First-principles data

r2SCAN run on α-Ga2O3 (R-3c) with Ta on 1.56% of the Ga sites (6.5×10²⁰ cm⁻³), periodic array of neutral dopants, at the undoped r2SCAN lattice, site symmetry 1 (remark: not checked against measurements; another form is close in energy, and other methods may prefer it) finished: ⟨d_NN⟩ around Ta = 2.044 angstrom, min. NN distance of Ta = 1.920 angstrom, longest bond length around Ta = 2.116 angstrom, Ta off-center displacement = 0.05 angstrom, total magnetization per dopant atom = 1.01 Bohr magnetons, average distance from the original host atom to its nearest neighbors before substitution = 1.999 angstrom